Computed values

Task: estimate the HSE06+rVV10 on r2SCAN+rVV10 geometries result for one Zn atom on free-standing monolayer 1T-HfS2 with two S vacancies, one in each face and as close as they can be (remark: the same calculation in r2SCAN+rVV10 missed its lab check).
Answer: energy at the most stable site relative to an adatom on the pristine sheet -0.95 eV

Task: estimate the HSE06+rVV10 on r2SCAN+rVV10 geometries result for Mn on free-standing 1L h-BN with a V_B under +6% biaxial strain (tensile) (remark: the same calculation in r2SCAN+rVV10 missed its lab check).
Answer: energy at the most stable site relative to an adatom on the pristine sheet -8.04 eV and transition-state energy for passing through the sheet, relative to an adatom on the pristine sheet -8.05 eV